Simulation summary

1. ordered In0.5Al0.5N (P3m1): PET-OMat-S (machine-learned potential) lowest zone-center optical phonon frequency (negative if imaginary) 148.6 1/cm
2. Hg2ZnS3 (I-4m2): DFT (PBE) lowest zone-center optical phonon frequency (negative if imaginary) -65.03 1/cm
3. YMgGe (Cmcm): MACE-MPA-0 (machine-learned potential) lowest zone-center optical phonon frequency (negative if imaginary) 86.87 1/cm
4. ordered Ga0.25Al0.75N (P-4m2), at 15 GPa: DFT (PBEsol) lowest zone-center optical phonon frequency (negative if imaginary) 184.1 1/cm, average ε_∞ 4.747, n_avg (long-wavelength limit, mean over directions) 2.179, birefringence (n_e − n_o) 0.002
5. hexagonal diamond Si: GFN1-xTB (tight binding) lowest zone-center optical phonon frequency (negative if imaginary) 90.48 1/cm
6. CdSnSe2 (R-3m): PET-OMat-S (machine-learned potential) lowest zone-center optical phonon frequency (negative if imaginary) 41.19 1/cm
7. YTaO4 (P-4m2): DFT (PBE) lowest zone-center optical phonon frequency (negative if imaginary) -175.5 1/cm, average ε_∞ 5.815, n_avg (long-wavelength limit, mean over directions) 2.411, birefringence (n_e − n_o) -0.282
8. FePtPd (Imm2): EAM (force field) lowest zone-center optical phonon frequency (negative if imaginary) 104.5 1/cm
9. HfNF (F-43m): r2SCAN meta-GGA lowest zone-center optical phonon frequency (negative if imaginary) 254.5 1/cm
10. AgBP2S6, sheet, +0.75% biaxial strain in its plane: MACE-MPA-0 (machine-learned potential) lowest zone-center optical phonon frequency (negative if imaginary) 24.79 1/cm
11. Si2GeN4 (P21/m), +1% uniaxial strain along [010]: GFN1-xTB (tight binding) lowest zone-center optical phonon frequency (negative if imaginary) 109.7 1/cm
12. hcp Ag (P63/mmc), +1.5% biaxial strain in the (0001) plane: DFT (PBEsol) lowest zone-center optical phonon frequency (negative if imaginary) 76.39 1/cm
13. BaHfN2 (R3m), -2.4% biaxial strain in the (0001) plane: DFT (PBEsol) lowest zone-center optical phonon frequency (negative if imaginary) 62.85 1/cm, average ε_∞ 7.327
14. ordered Sn0.25Ge1.75Pb (Cm): MACE-MPA-0 (machine-learned potential) lowest zone-center optical phonon frequency (negative if imaginary) 23.56 1/cm
15. W2Mo2S7Se (Cm): MACE-MPA-0+D3(BJ) (machine-learned potential) lowest zone-center optical phonon frequency (negative if imaginary) 26.52 1/cm
16. Hf2Ag (I4/mmm): r2SCAN meta-GGA lowest zone-center optical phonon frequency (negative if imaginary) 106.9 1/cm